Within r²SCAN+rVV10, a 2D form of ordered Sn0.5Ge0.5Se0.5Te0.5 (Pm, no. 6) (2-layer slab) is found to have an energy of cleavage of 0.49 J/m^2. Within PBE, a 2D form of InSb3Te6 (Cm, no. 8) (1-layer-thick film) (remark: doubtful) is found to have a CBM depth below vacuum of 4.52 eV. ordered Mg1.5Zn0.5SnO4 (R-3m, no. 166) was studied in rigid-ion Morse (force field), where its S-wave velocity of the polycrystalline material equals 3.078 km s⁻¹ and its ΘD (elastic) equals 456.5 K. Within r²SCAN+SOC, a 2D form of Sn3SSe5 is found to have a calculated energy gap of 1.18 eV. Within PBEsol, C_{N} (next to 2 Hf and 4 Zr) in ordered Hf0.5Zr0.5N (P4/mmm, no. 123) (1 out of 16) is found to have an average DOS within approximately ±0.4 eV of the Fermi level of 0.298 states/eV per atom. The (11-20) surface plane of Mg3SSe2 (P3m1, no. 156) (film thickness 8.3 Å) was studied in MS2 (remark: doubtful: it includes the strain energy of another functional's geometry), where its surface energy γ equals 0.54 J/m^2. The (0001) surface of Ag (R-3m) (4.9 Å film) was studied in WC+SOC (remark: doubtful), where its average DOS within approximately ±0.2 eV of the Fermi level equals 0.309 states/eV per atom. A 2D form of α-MgCl2 (R-3m, no. 166) (2-layer slab) was studied in WC, where its mh* (harmonic average over directions) equals 6.397 m_0. A 2D form of GeSSe (P3m1, no. 156) (4-layer slab) was studied in PBEsol0 (remark: doubtful: the step to a band edge, which was taken from another method's bands, may not hold here), where its E_vac − E_VBM equals 6.84 eV. AlB2P2As (P3m1, no. 156) was studied in PBE, where its formation energy per atom equals -0.15 eV atom⁻¹. Within PBEsol, PtCuAl4 (R-3m) is found to have a bulk elastic modulus of 119 GPa. Within PBEsol, ordered Ga0.4In0.6As (Cm, no. 8) is found to have a calculated HOMO-LUMO gap of 0.000 eV. Neutral V_{Ge} (site 1 of 3) in ordered Sn1.5Ge1.5N4 (Pm, no. 6) (28-atom supercell) was studied in PBEsol, where its calculated HOMO-LUMO gap equals 0.000 eV. Within PBEsol, In2Ga4AsSb5 (Pm, no. 6) is found to have an average DOS within approximately ±0.4 eV of the Fermi level of 0.077 states/eV per atom. Within PBE, S_{N} (site 3 of 6) in HfZr4TiN6 (Cm, no. 8) (1 out of 18) is found to have an average DOS within approximately ±0.4 eV of the Fermi level of 0.322 states/eV per atom. Within MS2, neutral V_{Ta} (7-fold site) in Ta3B4 (Immm, no. 71) (35-atom supercell) is found to have an average DOS within approximately ±0.4 eV of the Fermi level of 0.204 states/eV per atom.